Calculated properties

formula, space group, case, measured, method, remark, result
I, I4/mmm, -, -, LDA, -, density of states within about 0.2 eV of the Fermi energy 0.440 states/eV per atom
HfIrO6Sr2, "C2/m, #12", -, -, BEEF-vdW, -, density of states within about 0.2 eV of the Fermi energy 0.421 states/eV per atom; degree of spin polarisation around EF -63.39 %; maximum spin magnetic moment on a single atom 0.601 μB
FeGe3Ir4La2, "P-4m2, #115", -, -, optB88-vdW, not the ground state, density of states within about 0.2 eV of the Fermi energy 0.595 states/eV per atom; degree of spin polarisation around EF -17.72 %; maximum spin magnetic moment on a single atom 2.494 μB
GePt7, "Fm-3m, #225", -, -, r2SCAN, -, density of states within about 0.2 eV of the Fermi energy 1.053 states/eV per atom
NiRh4Si2, "R-3m, #166", -, -, PBEsol, -, density of states within about 0.2 eV of the Fermi energy 0.753 states/eV per atom; shear modulus (VRH average) 94.32 GPa; Hill-averaged Young's modulus 250.2 GPa; second-order elastic constant C11 363.6 GPa; second-order elastic constant C12 199.3 GPa; second-order elastic constant C13 165.6 GPa
Ag3Cl2S, "Immm, #71", -, -, PBEsol, -, density of states within about 0.2 eV of the Fermi energy 0.375 states/eV per atom
Co3La4Zn, "Pmm2, #25", fixed La4Pt3Zn cell, -, PBEsol, -, density of states within about 0.2 eV of the Fermi energy 1.106 states/eV per atom; degree of spin polarisation around EF -6.69 %; maximum spin magnetic moment on a single atom 0.669 μB
Al2NiRu, "P4/mmm, #123", -, -, HSE12, -, density of states within about 0.2 eV of the Fermi energy 0.185 states/eV per atom; mean carrier speed at the Fermi energy 8.859 10⁵ m/s; shear modulus (VRH average) 119.4 GPa; Hill-averaged Young's modulus 297.6 GPa; second-order elastic constant C11 346.8 GPa; second-order elastic constant C12 134.1 GPa
CoTaTi, "Fmmm, #69", -, -, r2SCAN, -, density of states within about 0.2 eV of the Fermi energy 1.063 states/eV per atom
HfZn5Zr4, "P4/mmm, #123", uniaxially strained by -1.6% along [100], -, HSE06, -, density of states within about 0.2 eV of the Fermi energy 0.201 states/eV per atom; strain energy 1.136 meV per atom; uniaxial stress σ (positive in tension) -1.278 GPa
Fe7TaZr, "Cm, #8", -, -, PBEsol, -, density of states within about 0.2 eV of the Fermi energy 1.018 states/eV per atom; degree of spin polarisation around EF 3.77 %; maximum spin magnetic moment on a single atom 2.039 μB
PtCo3, Imm2, -, "PtCo3 (hexagonal, P63/mmc): magnetic anisotropy constant 2 MJ/m³", PBEsol, -, density of states within about 0.2 eV of the Fermi energy 0.860 states/eV per atom; mean carrier speed at the Fermi energy 3.500 10⁵ m/s; degree of spin polarisation around EF -61.45 %; maximum spin magnetic moment on a single atom 1.729 μB; spin-orbit-induced magnetic anisotropy energy (positive for an easy axis) 0.521 meV per atom; magnetocrystalline anisotropy energy per unit volume (positive values favor an easy axis) 7.125 MJ/m³
V5Si, Cmmm, "+2% biaxial strain in the (001) plane, other dimensions held", -, r2SCAN, -, density of states within about 0.2 eV of the Fermi energy 0.835 states/eV per atom; strain energy 13.65 meV per atom; mean in-plane normal stress in the tension-positive convention 8.386 GPa
Sr2HfNiO6, P4/mmm, -2.25% biaxial strain in the (110) plane, -, PBEsol, "doubtful: the average over energy may be far from the value at the Fermi level itself, and can even change the other way", density of states within about 0.2 eV of the Fermi energy 0.768 states/eV per atom
iron tetraboride, "Pnnm, #58", "uniaxial ε_[010] = +3%, ε⊥ = 0", -, r2SCAN, -, density of states within about 0.2 eV of the Fermi energy 0.326 states/eV per atom; strain energy 14.84 meV per atom; uniaxial stress σ (positive in tension) 22.05 GPa
InCoF6, R-3, -, -, PBEsol+SOC, "doubtful: the average over energy may be far from the value at the Fermi level itself, and can even change the other way", density of states within about 0.2 eV of the Fermi energy 0.771 states/eV per atom
Ir7Zr, "Fm-3m, #225", uniaxially strained by +2% along [110], -, rMS-RPBEl, -, density of states within about 0.2 eV of the Fermi energy 0.746 states/eV per atom
palladium monosilicide, "C2/m, #12", fixed NiSi cell, -, optB88-vdW, -, density of states within about 0.2 eV of the Fermi energy 0.243 states/eV per atom
Pd2Se3, "R-3m, #166", under an applied pressure of 2 GPa, -, r2SCAN+rVV10, -, density of states within about 0.2 eV of the Fermi energy 0.510 states/eV per atom
Ag2CuSn2, I4mm, -, -, r2SCAN+rVV10, -, density of states within about 0.2 eV of the Fermi energy 0.313 states/eV per atom
Fe3Pd3Mn2, Pmmm, -, -, PBEsol, not the ground state, density of states within about 0.2 eV of the Fermi energy 1.046 states/eV per atom; degree of spin polarisation around EF -56.49 %; maximum spin magnetic moment on a single atom 3.444 μB; spin-orbit-induced magnetic anisotropy energy (positive for an easy axis) -0.034 meV per atom; magnetocrystalline anisotropy energy per unit volume (positive values favor an easy axis) -0.409 MJ/m³; atomic orbital magnetic moment (most magnetic element) 0.005 μB
MoS4Sn, "Cm, #8", -, -, r2SCAN+rVV10, -, density of states within about 0.2 eV of the Fermi energy 0.293 states/eV per atom
P2PdRhZr4, "Pm, #6", -, -, PBEsol, -, density of states within about 0.2 eV of the Fermi energy 0.677 states/eV per atom
AuInSeTe, "P4mm, #99", -, -, r2SCAN, -, density of states within about 0.2 eV of the Fermi energy 0.391 states/eV per atom